Crystal & Symmetry & Case & Functional & Remark & Result & measured \\
\hline
Al6 As5 Sb1 & #21 & - & r2SCAN & - & hole conductivity effective mass (directional harmonic mean) 0.253 mₑ & - \\
cubic antiperovskite Ba3SnO & - & - & B3PW91 & - & theoretical band gap Eg 0.00 eV & - \\
Ag2 Ba1 Si2 & #139 & - & HSE06 & - & theoretical band gap Eg 0.00 eV & - \\
In3Ga2As4Sb & R3m & +2% biaxial strain in the (0001) plane & BEEF-vdW & - & theoretical band gap Eg 0.00 eV & - \\
Cl6 Pb1 Rb2 & #164 & - & PET-OMat-S (machine-learned potential) & - & ΔHf -1.47 eV atom⁻¹ & Cl6 Pb1 Rb2 (Fm-3m): formation enthalpy = -1293 kJ/mol (single crystal, 298 K) \\
Rh3 V1 & #221 & - & PET-OMAD-S (machine-learned potential) & without LO-TO splitting & maximum zone-center phonon frequency (no LO-TO splitting) 235 cm^-1 & - \\
Cu3 Ir1 & #187 & - & mBEEF & - & ΔHf 0.07 eV atom⁻¹ & - \\
Na2Al2S3Te & C2 & - & PBEsol & - & K0 32 GPa & - \\